amorphous InGaZnO4 with a low mass density of 5.53 g cm⁻³, O atom (bonded to 1 Ga and 2 Zn; 2.88 Å from the defect) at an O vacancy (charge 0; the missing O was bonded to 1 Ga and 2 Zn; nearest metals Zn at 1.7 Å, Ga at 1.9 Å, Zn at 2.5 Å, Zn at 3.3 Å and Ga at 3.8 Å) by HSE06 on r²SCAN geometries (remark: such values missed their lab check; a learned potential made the glass; it may ionize in a larger cell) → ¹⁷O NMR quadrupolar coupling parameter C_Q 4.81 MHz
amorphous oxide with a metal composition of In:Ga:Zn = 1:3:2, O atom (bonded to 2 Ga and 2 Zn at 1.89 to 2.19 Å), quenched structure 5, no defects by LAK on r²SCAN geometries (remark: such values missed their lab check; a learned potential made the glass; the sign means little, as η is near 1) → ¹⁷O NMR quadrupolar coupling parameter C_Q -1.59 MHz
amorphous In-Zn oxide (In:Zn = 2:1), O atom (bonded to 3 In and 1 Zn; 3.26 Å from the defect) at an O vacancy holding one H (charge +1; as H on metal; the missing O was bonded to 4 In; nearest metals In at 2.1 Å, In at 2.2 Å, In at 2.6 Å, In at 3.0 Å and In at 3.5 Å) by HSE06 on r²SCAN geometries (remark: such values missed their lab check; a learned potential made the glass; the sign means little, as η is near 1) → ¹⁷O NMR quadrupolar coupling parameter C_Q 3.50 MHz
amorphous oxide with a metal composition of In:Ga:Zn = 3:1:1, O atom (bonded to 2 In, 1 Ga and 1 Zn; 3.70 Å from the defect) at interstitial H (charge -1; as H on metal; nearest metals Zn at 1.7 Å, In at 1.9 Å, Zn at 2.3 Å, In at 2.7 Å and In at 3.3 Å) by LAK on r²SCAN geometries (remark: such values missed their lab check; a learned potential made the glass; usually not the lowest form at this charge; includes a lasting rearrangement of the glass) → ¹⁷O NMR quadrupolar coupling parameter C_Q 2.47 MHz
amorphous oxide with a metal composition of In:Ga:Zn = 10:1:1, O atom (bonded to 4 In; 3.81 Å from the defect) at an O vacancy holding one H (charge +1; as H on metal; the missing O was bonded to 4 In; nearest metals In at 2.1 Å, In at 2.2 Å, In at 2.3 Å, In at 2.6 Å and In at 3.5 Å) by HSE06 on r²SCAN geometries (remark: such values missed their lab check; a learned potential made the glass) → ¹⁷O NMR quadrupolar coupling parameter C_Q 3.04 MHz
amorphous oxide with a metal composition of In:Ga:Zn = 2:1:1, O atom (bonded to 4 In at 2.08 to 2.26 Å), quenched structure 3, no defects by HSE06 on r²SCAN geometries (remark: such values missed their lab check; a learned potential made the glass; the sign means little, as η is near 1) → ¹⁷O NMR quadrupolar coupling parameter C_Q 2.42 MHz
amorphous ternary oxide containing indium and gallium in a mole ratio of 1 to 1, O atom (bonded to 3 In; to 3 In and 1 Ga without the defect; 2.32 Å from the defect) at an O vacancy holding one H (charge +1; as H on metal; the missing O was bonded to 2 In and 2 Ga; nearest metals In at 2.2 Å, Ga at 2.4 Å, Ga at 2.4 Å, In at 2.8 Å and Ga at 3.4 Å) by HSE06 on r²SCAN geometries (remark: such values missed their lab check; a learned potential made the glass; the sign means little, as η is near 1) → ¹⁷O NMR quadrupolar coupling parameter C_Q -4.97 MHz
amorphous In-Ga-Zn oxide (In:Ga:Zn = 2:1:2), O atom (bonded to 2 In, 1 Ga and 1 Zn; to 1 In, 1 Ga and 2 Zn without the defect; 2.23 Å from the defect) at an O vacancy holding one H (charge -1; as H on metal; the missing O was bonded to 1 In, 1 Ga and 2 Zn; nearest metals Ga at 1.5 Å, In at 1.9 Å, Zn at 2.2 Å, In at 3.0 Å and In at 3.6 Å) by LAK on r²SCAN geometries (remark: such values missed their lab check; a learned potential made the glass; metals trap two of the electrons, and in HSE06 such forms are almost never as stable as charge +1) → ¹⁷O NMR quadrupolar coupling parameter C_Q 2.30 MHz
amorphous oxide with a metal composition of In:Ga:Zn = 3:1:2, O atom (bonded to 1 In, 1 Ga and 1 Zn; 2.72 Å from the defect) at interstitial H (charge -1; as H on metal; nearest metals Zn at 1.6 Å, Zn at 1.7 Å, Ga at 3.1 Å, In at 3.3 Å and In at 3.3 Å) by DFT-r2SCAN (remark: such values missed their lab check; a learned potential made the glass; usually not the lowest form at this charge) → ¹⁷O NMR quadrupolar coupling parameter C_Q -4.64 MHz, quadrupolar asymmetry 0.88
amorphous oxide with a metal composition of In:Ga:Zn = 4:2:3, O atom (bonded to 1 In, 1 Ga and 1 Zn; 2.71 Å from the defect) at an O vacancy holding two H (charge 0; as two H on metals; the missing O was bonded to 3 In and 1 Zn; nearest metals Zn at 2.1 Å, In at 2.2 Å, In at 2.3 Å, In at 2.5 Å and Zn at 3.1 Å) by HSE06 on r²SCAN geometries (remark: such values missed their lab check; a learned potential made the glass; the sign means little, as η is near 1) → ¹⁷O NMR quadrupolar coupling parameter C_Q 4.86 MHz
amorphous Ga-Zn oxide (Ga:Zn = 1:2), O atom (bonded to 1 Ga and 2 Zn; 3.19 Å from the defect) at an O vacancy (charge +2; the missing O was bonded to 1 Ga and 2 Zn; nearest metals Zn at 2.5 Å, Zn at 2.5 Å, Ga at 2.9 Å, Ga at 3.1 Å and Ga at 3.4 Å) by HSE06 on r²SCAN geometries (remark: such values missed their lab check; a learned potential made the glass; includes a lasting rearrangement of the glass) → ¹⁷O NMR quadrupolar coupling parameter C_Q 4.95 MHz
amorphous ternary oxide containing indium and zinc in a mole ratio of 1 to 1, O atom (neighbours Zn at 2.02 Å (which has 4 O), In at 2.18 Å (6 O), In at 2.19 Å (5 O), In at 2.23 Å (6 O); 2.67 Å from the defect) at interstitial H (charge -1; as H on metal; nearest metals Zn at 1.7 Å, Zn at 1.8 Å, In at 2.2 Å, Zn at 3.3 Å and Zn at 3.3 Å) by HSE06 on r²SCAN geometries (remark: such values missed their lab check; a learned potential made the glass; usually not the lowest form at this charge; includes a lasting rearrangement of the glass) → ¹⁷O NMR quadrupolar coupling parameter C_Q 2.01 MHz, quadrupolar asymmetry 0.57
amorphous In2O3 (a-In2O3), O atom (bonded to 4 In; 3.56 Å from the defect) at interstitial H (charge -1; as H on metal; nearest metals In at 1.8 Å, In at 2.0 Å, In at 2.8 Å, In at 3.2 Å and In at 3.3 Å) by DFT-r2SCAN (remark: such values missed their lab check; a learned potential made the glass; usually not the lowest form at this charge; the sign means little, as η is near 1) → ¹⁷O NMR quadrupolar coupling parameter C_Q 1.45 MHz, quadrupolar asymmetry 0.92
amorphous Ga2O3 (a-Ga2O3), O atom (bonded to 3 Ga at 1.84 to 1.92 Å) (the 2nd highest in coupling of 3 such), quenched structure 4, no defects by r²SCAN with semicore states (remark: such values missed their lab check; a learned potential made the glass) → ¹⁷O NMR quadrupolar coupling parameter C_Q 4.06 MHz
amorphous oxide with a metal composition of In:Ga:Zn = 1:1:2, O atom (bonded to 2 In and 2 Zn; 2.68 Å from the defect) at an O vacancy holding one H (charge +1; as H on metal; the missing O was bonded to 1 In and 3 Zn; nearest metals Zn at 1.8 Å, In at 2.1 Å, Zn at 2.3 Å, Zn at 2.5 Å and Zn at 3.6 Å) by DFT-r2SCAN (remark: such values missed their lab check; a learned potential made the glass) → ¹⁷O NMR quadrupolar coupling parameter C_Q 2.30 MHz, quadrupolar asymmetry 0.65
amorphous oxide with a metal composition of In:Ga:Zn = 4:1:1, O atom (bonded to 4 In at 2.09 to 2.36 Å), quenched structure 3, no defects by HSE06 on r²SCAN geometries (remark: such values missed their lab check; a learned potential made the glass) → ¹⁷O NMR quadrupolar coupling parameter C_Q 2.58 MHz
amorphous In-Ga-Zn oxide (In:Ga:Zn = 1:1:4), O atom (bonded to 1 Ga and 3 Zn at 1.85 to 2.05 Å), defect-free, quenched sample 1 by DFT-r2SCAN (remark: such values missed their lab check; a learned potential made the glass) → ¹⁷O NMR quadrupolar coupling parameter C_Q -2.37 MHz, quadrupolar asymmetry 0.21